{"formula": "perovskite potassium metatantalate", "xc": "HSE03", "theoretical E_gap [eV]": 3.2, "observed": "band gap 3.5 eV (perovskite, approximate)"}
{"formula": "TiSiC2", "sg": "P6_3mc", "case": "(0001) in-plane biaxial strain of +3%", "xc": "PET-MAD-S 1.6 (machine-learned potential)", "lowest zone-center optical phonon frequency (negative if imaginary) [1/cm]": 129.4}
{"formula": "PbFe2Nd2", "sg": "P4/mbm", "xc": "PBE", "atomic volume [Å³/atom]": 23}
{"formula": "elpasolite Cs2LiLaCl6", "sg": "Fm-3m", "xc": "PBE", "theoretical Eg^dir [eV]": 4.575}
{"formula": "Ni2PdZrSi4", "sg": "Pm", "case": "+4.5% biaxial strain in (001), no Poisson relaxation", "xc": "PBEsol", "⟨dNN⟩ [angstrom]": 2.415, "minimum distance from Zr to its nearest neighbors [angstrom]": 2.769, "first-shell Zr bond distance (max.) [angstrom]": 3.361}
{"formula": "Al3InSe6", "sg": "Cm", "xc": "r2SCAN", "avg. 1NN shell distance (Se site) [angstrom]": 2.504}
{"formula": "InGa2As3", "sg": "I-4m2", "case": "+2.4% biaxial strain in the (001) plane, other dimensions held", "xc": "PBE+D3(BJ)", "energy relative to the unstrained structure [meV per atom]": 11.85, "average of the two in-plane principal stresses (tension taken as positive) [GPa]": 2.981}
{"formula": "Sn4Ge3Si5", "sg": "Cm", "case": "(010) in-plane biaxial strain of +2%", "xc": "LDA", "theoretical E_gap [eV]": 0.0}
{"formula": "CaF2-type cobalt disilicide", "case": "-4.5% biaxial strain in (001), no Poisson relaxation", "xc": "GFN1-xTB (tight binding)", "lowest zone-center optical phonon frequency (negative if imaginary) [1/cm]": 366.6}
{"formula": "Ga2B4N5As", "sg": "P3m1", "case": "external pressure of 0.5 GPa", "xc": "PBE+D3(BJ)", "volumetric change [%]": -1.259}
{"formula": "TaSbO5", "sg": "Pm", "case": "under uniaxial strain of +2.4% in the [010] direction", "xc": "PBEsol", "tension-positive uniaxial stress [GPa]": 12.55}
{"formula": "TiTa3Mo4", "sg": "Cmm2", "xc": "EAM (force field)", "atomic volume [Å³/atom]": 17}